When an O atom (bonded to 3 Ga; 3.08 Å from the defect) at an O vacancy holding one H (charge -1; as H on metal; the missing O was bonded to 3 Ga; nearest metals Ga at 1.8 Å, Ga at 1.8 Å, Ga at 1.9 Å, Zn at 3.6 Å and Ga at 3.6 Å) in amorphous gallium zinc oxide with an atomic Ga:Zn ratio of 5:1 is calculated with LAK on r2SCAN geometries (remark: such values missed their lab check; a learned potential made the glass; metals trap two of the electrons), the C_Q (e²qQ/h) of ¹⁷O is 5.07 MHz. We ran LDA on r2SCAN+rVV10 geometries on a ferroelectric Pca2_1 ZrO2(001) film sandwiched between Mo(110) electrodes under short-circuit conditions (8 cation planes thick, bcc Mo strained to fit the film, abrupt single-domain model, polarization counted from cubic fluorite, with 1/2 N added for each outermost cation at its top interface, polarized toward the top interface) (remark: not checked against measurements) and found that its out-of-plane internal field E_int in the film (positive if parallel to the polarization) is -2.5 MV/cm. When a near-interfacial N-DB (backed by 2 Si, H added) in the Si3N4/Si(001) stack (0.1 Å into the a-Si3N4 from interface 2) is calculated with HISS (remark: one site in one model; shallow levels aren't counted; a lower structure may be missing), the charge state of lowest formation energy over the whole Si band gap is 0.00 e. We ran binary-encounter-Bethe (BEB) theory on Hartree-Fock orbitals with an ωB97M-V threshold on gaseous Ir(dmae) (name: (2-dimethylaminoethoxo)iridium) (remark: not checked against measurements) and found that its total cross section for ionization by electron impact at 8 eV is 0.709 Å². We ran harmonic transition-state theory on r2SCAN+rVV10//rev-vdW-DF2 on the elementary step AlI3* → AlI2* + I* on the Al termination of Al3Ti(110) at 15.0 nm⁻² F precoverage (simulation cell of 1.4 nm² in the surface plane) (remark: the same calculation in rev-vdW-DF2 missed its lab check on clean surfaces' barriers; the surface itself rearranges; it may split as it lands; the layer has a lower arrangement that the search missed; the layer rearranges into a higher form than its reference, and a lower one may exist; may include a further rebuilding of the surface; only an estimate, as no saddle converged; may be too fast, as any rise to the separated fragments isn't counted) and found that its base-10 logarithm of the forward reaction rate constant in s⁻¹ at 200 °C is -2.8, its base-10 logarithm of the forward reaction rate constant in s⁻¹ at 300 °C is -0.1 and its base-10 logarithm of the forward reaction rate constant in s⁻¹ at 400 °C is 1.7. When Sn on In's site next to interstitial H in zinc-blende InP (space group F-43m) (in its lowest form at each charge) is calculated with HSE06 (remark: the pair may not be bound), the trap level Et − Ev (0/+2) is 0.74 eV, the pressure coefficient of ε(+2/0) − EV is -25 meV/GPa and the pressure coefficient of the (+2/0) transition level relative to the conduction band, as depth below the CBM is 114 meV/GPa. We ran r2SCAN ΔSCF on r2SCAN+rVV10 geometries on a C atom (in C10H10Co2O4; bonded to O and Co, and to Ir of the surface) of reacted dicobalt hexacarbonyl tert-butylacetylene (split into C10H10Co2O4 (on Ir), CO (on Ir and O) and CO2 (with O from the slab, with no bond to the surface)) on Ir(111), with a quarter layer of O in fcc hollows (2×2) (coverage 0.98 per nm²) (remark: not checked against measurements; other products may be lower) and found that its core-level C 1s binding-energy shift (relative to C bonded to O and Co in gaseous CCTBA, a mean over 6 such atoms, after adding the adsorbate-free surface's work function) is -1.92 eV, its initial-state part of the C 1s shift (relative to C bonded to O and Co in gaseous CCTBA, a mean over 6 such atoms, after adding the adsorbate-free surface's work function) is 0.91 eV and its final-state (screening) part of the C 1s shift (relative to C bonded to O and Co in gaseous CCTBA, a mean over 6 such atoms, after adding the adsorbate-free surface's work function) is -2.83 eV. We ran r²SCAN on antipolar Pbca-Hf0.5Zr0.5O2 with 3.12% of the host cations replaced by germanium and 3.12% by titanium (cell and ions relaxed to zero stress, single Hf15Zr15GeTiO64 SQS cell) (remark: not checked against measurements) and found that its energy relative to the polar o-phase (Pca2_1) is 2.9 meV per formula unit. When a He interstitial (He_i) in CoSi (cobalt monosilicide) (space group P213, no. 198) (a further low-energy site, He surrounded by 3 Si and 4 Co, offset 1.66 Å from the closest undisplaced Si position) is calculated with r2SCAN+rVV10 on rescaled r2SCAN geometries (remark: not checked against measurements), the energy relative to the most stable r2SCAN site (He with 2 Co and 1 Si neighbors) excluding zero-point energy is 0.01 eV. When an I atom (bonded to Ti of the surface) of the adsorbed product of the step SiH2I2 → SiH2I* + I* on clean TiN(100) (at a coverage of 0.86/nm²) is calculated with RPBE ΔSCF on r2SCAN+rVV10 geometries (remark: not checked against measurements; the program warned about the relaxation's electronic state; the product may have lower forms), the ΔBE(I 3d5/2) vs. I bonded to Si in SiH2I2(g) (adsorbate-free surface work function Φ added) is -4.94 eV. We ran ωB97M-V//r2SCAN+rVV10 on the ligand transfer F* + SiBr(CH3)3 → Br* + SiF(CH3)3, which hands Br to a top Ga atom (originally bonded to 3 F and 2 O) on fluorinated β-Ga2O3 (010) surface with an F coverage of 11.6 nm⁻² (lateral cell area of 1.37 nm²) (remark: r2SCAN+rVV10 missed its lab check on barriers; a more strongly bound state lies off this path; the ligand ends on another atom; the surface is metastable, as it has a lower form) and found that its overall energy barrier, desorption included (largest energy rise from any state to any later state) is 0.56 eV. We ran LAK on r2SCAN geometries on an O atom (bonded to 2 Ga and 1 Zn; 2.81 Å from the defect) at interstitial H (charge +1; as a hydroxyl; nearest metals Ga at 2.3 Å, Ga at 2.4 Å, Zn at 2.5 Å, Zn at 2.9 Å and Ga at 3.1 Å) in a-In–Ga–Zn–O with cation ratio In:Ga:Zn = 1:3:2 (remark: such values missed their lab check; a learned potential made the glass; includes a lasting rearrangement of the glass) and found that its C_Q (e²qQ/h) of ¹⁷O is 5.26 MHz. We ran BEEF-vdW on rev-vdW-DF2 geometries on an ordered monolayer of the carboxylic acid C8H8O2 (R-COOH → RCOO* + ½ H2, R = benzyl) on clean Ag(111) (remark: this kind of calculation missed its lab check) and found that its optimal packing density among 3.47, 3.97 and 4.63 (lowest energy per molecule) is 3.47 molecules/nm². We ran r²SCAN on an O vacancy filled by one H in amorphous In-Sn-Zn oxide, In:Sn:Zn atomic ratio 1:1:1 (charge +1, with H bonded to Sn at 1.87 Å, Zn at 2.06 Å, Sn at 2.12 Å, and 2.55 Å from the nearest O) (remark: a learned potential made the glass; this method's wavenumbers just missed their lab check) and found that its top harmonic frequency among the H vibrations is 1374 1/cm and its H Bader charge is -0.49 e. When Se-doped 3C-SiC (F-43m) with 3.12% of the C sites substituted (1.5×10²¹ cm⁻³) (periodically repeated neutral dopants, lattice constants fixed at the undoped r2SCAN values, no SOC) is calculated with r²SCAN (remark: not checked against measurements), the cell volume times rms matrix element of the dopant potential between conduction states separated by 1.44 Å⁻¹ and lying 0.00 eV from the band edge is 150 eV Å³. We ran r²SCAN on an O atom (bonded to 1 Ga and 3 Zn; 3.35 Å from the defect) at interstitial H (charge +1; as a hydroxyl; nearest metals Zn at 2.4 Å, Zn at 2.6 Å, Ga at 2.6 Å, In at 2.8 Å and Ga at 2.8 Å) in amorphous In-Ga-Zn oxide (In:Ga:Zn = 1:1:2) (remark: not checked against measurements; a learned potential made the glass; without the cell's charged background, about 0.2 eV higher per unit of positive charge; with the core hole its sign may differ) and found that its initial-state O 1s core-level binding energy shift relative to the O average in the defect-free film is 0.40 eV and its initial-state O 1s core-level binding energy shift relative to the same atom in the defect-free structure is 0.12 eV. We ran r²SCAN on the La–Si complex (La_Hf–Si_Hf) in monoclinic hafnium(IV) oxide (space group P21/c, no. 14) (charge -1, C1 symmetry, local vibrational mode: the 2nd highest of 3) (remark: the structure may be metastable in r2SCAN) and found that its fractional contribution to the kinetic energy of the mode from one oxygen atom located 1.66 Å from the defect silicon is 0.44, its proportion of the vibrational mode's kinetic energy localised on the silicon of the defect is 0.25 and its fractional contribution to the kinetic energy of the mode from one oxygen atom located 1.67 Å from the defect silicon is 0.18. We ran HSE06 on Sr incorporated on the Bi sublattice (Sr_Bi) in BiSbTe3 (space group P2/m, no. 10) (ordered alloy, elemental reference states for all atomic chemical potentials) (remark: an unsure finite-size correction; not checked against measurements) and found that its formation energy ΔEf with the Fermi level at the center of the bandgap is -2.90 eV, its most stable charge state with the Fermi level at midgap is -1 e and its E_f(q = -1, EF = E_VBM) is -2.58 eV. When an O atom (bonded to 4 In; 3.62 Å from the defect) at interstitial H (charge +1; as a hydroxyl; nearest metals Zn at 2.4 Å, In at 2.6 Å, In at 2.8 Å, In at 2.9 Å and In at 3.0 Å) in amorphous In-Zn oxide (In:Zn = 2:1) is calculated with r²SCAN (remark: such values missed their lab check; a learned potential made the glass; the structure isn't a minimum in HSE06), the C_Q (e²qQ/h) of ¹⁷O is 4.41 MHz and the EFG asymmetry parameter η is 0.08. We ran TASK on r2SCAN+rVV10 geometries on a shorted capacitor of polar (Pca21) HfO2 (001) between W(110) electrodes (8 cation planes thick, bcc W strained to fit the film, abrupt single-domain model, polarization counted from cubic fluorite, with 1/2 O removed and 1/2 N added for each outermost cation at its top interface) (remark: not checked against measurements) and found that its shift in the average of the top and bottom electron barriers on switching the polarization from down to up is -0.60 eV. When a Fe interstitial (Fe_i) in wurtzite gallium mononitride (q = +3, 5 unpaired spins) is calculated with r²SCAN, the Fe–N distance (4th to 6th nearest N atoms) is 2.57 Å and the radial spring constant between iron and the 4th to 6th closest nitrogen atoms is -0.9 eV/Å². When an O vacancy near the interface of orthorhombic Hf0.5Zr0.5O2(100) on amorphous Al2O3 (2.8 Å into the orthorhombic Hf0.5Zr0.5O2 from interface 2, at a site bonded to 2 Hf + 2 Zr) is calculated with HSE06 (remark: one site in one model; this method missed its lab check), the defect charge transition energy (+2/+1) above the valence band edge of orthorhombic Hf0.5Zr0.5O2 is 3.81 eV, the adiabatic (+2/+1) trap level below the orthorhombic Hf0.5Zr0.5O2 conduction band is 1.75 eV, the (+2/+1) charge transition level above the a-Al2O3 VBM is 3.28 eV, the (+2/+1) charge transition level below the CBM of amorphous Al2O3 is 2.16 eV, the defect charge transition energy (+1/0) above the valence band edge of orthorhombic Hf0.5Zr0.5O2 is 3.91 eV and the adiabatic (+1/0) trap level below the orthorhombic Hf0.5Zr0.5O2 conduction band is 1.66 eV. We ran r2SCAN on an unrelaxed geometry taken from a crystal on gaseous Fe(tBu-dad)2 (from the crystal with space group Pnma, 4 formula units per primitive cell) and found that its energy gap E(S = 2) − E(S = 1) is 49 kJ mol⁻¹ and its energy gap E(S = 0) − E(S = 1) is 170 kJ mol⁻¹. When a slab model of the orthorhombic Pca21 Hf0.5Zr0.5O2 (100) surface (free-standing, 3 cation layers) (polar axis: c, ordering: alternate Hf and Zr planes, adsorbates: none) is calculated with HSE06 on r2SCAN+rVV10 geometries (remark: this method missed its lab check; it may have no barrier to the lower form; only metastable; the k-mesh can miss a band edge), the IE from the bulk valence band edge (P⁺ face) is 8.42 eV and the ionization energy from the bulk VBM at the negative polar surface is 8.57 eV. We ran rev-vdW-DF2 on the band of the Hf-O stretch of O bonded to Hf and Si (mixed with the motion of the slab's own bonds; Si-O stretch of O bonded to Hf and Si; one mode per cell) at the reacting site before the step O-H* + O-HfCl3* → (O)2HfCl2* + HCl (earlier: HfCl4 binds at O-H and loses Cl as HCl) on Si(100)-(2×1), with one OH and one H on each dimer, and every OH on the same side of the row (1.2 nm² cell) (remark: not checked against measurements) and found that its IR band intensity per simulation cell (electric field along the surface normal) is 2.2 km/mol. When the O–Si complex (O_N–Si_B) in BN (boron nitride) (space group F-43m, no. 216) (charge +1, spin 1/2, about Cs symmetry, nucleus: B with 4 N at 1.55 to 1.57 Å, 2.39 Å from the atom with the most spin, mean of 2 alike) is calculated with r2SCAN on HSE06 geometries (remark: this charge is never the stable one; the sign means little, as η is near 1), the ¹¹B quadrupolar coupling constant CQ is -0.22 MHz. When a B interstitial (B_i) in Ti2AlN (space group P63/mmc, no. 194) (lowest-energy site, B coordinated by 3 Al and 6 Ti, B from B2H6 with H2 as by-product) is calculated with r2SCAN+rVV10 on rescaled r2SCAN geometries (remark: not checked against measurements), the solution energy without ZPE correction is 0.80 eV and the impurity solution energy after r2SCAN zero-point correction is 0.44 eV. When a C atom (in C2H5Zn; bonded to 3 H and C) of the adsorbed product of the step ZnEt2 → ZnEt* + Et* on clean Ni(111) (at a coverage of 1.20/nm²) is calculated with r2SCAN on r2SCAN+rVV10 geometries (remark: the product may have lower forms), the Q_Bader of C (ground state) is 0.01 e. When the ligand transfer F* + AlCl3 → Cl* + AlFCl2, which hands Cl to a top In atom (originally bonded to 6 F) on InF3 (01-12) (lateral cell area of 1.17 nm²) is calculated with RPBE//r2SCAN+rVV10 (remark: r2SCAN+rVV10 missed its lab check on barriers; a higher saddle may lie on the way; a lower path may exist), the activation energy from the adsorbed state is 0.63 eV, the apparent activation barrier relative to the separated reactants is -0.48 eV and the energy barrier of the back reaction from the adsorbed products is 0.18 eV. We ran rev-vdW-DF2 on the band of the rock of CH2 bonded to two C (mixed with the rock of CH3 bonded to C; one mode per cell) at the reacting site before the step O-Ru(EtCp)* + N2H4 → O-Ru(NHNH2)* + EtCpH (earlier: Ru(EtCp)(dmpd) binds at O-H and loses dmpd as Hdmpd; dmpd = 2,4-dimethylpentadienyl) on hydroxylated α-cristobalite SiO2(101) (single silanols, 4.9 OH/nm²) (lateral cell size 1.6 nm²) (remark: such values missed their lab check in r2SCAN+rVV10) and found that its harmonic normal-mode frequency is 766 1/cm. We ran r2SCAN-D4/SMD//B3LYP-D4 on germanium–fluorine bond cleavage in Ge(OH)3-F by HF under aqueous conditions (plus 3 explicit H2O, etchant conc. 1 M, proceeding associatively) (remark: this method missed its lab check; the change with temperature is unreliable) and found that its per-bond log10 TST rate (rate in s⁻¹) for 1 M etchant at T = 80 °C is 8.7. When the gas-phase electron-impact process NbF5·py + e⁻ → NbF5⁺ + py + 2 e⁻ (py: pyridine) is calculated with ωB97M-V//ωB97X-D3(BJ) (remark: not checked against measurements), the thermochemical threshold at 0 K is 14.54 eV.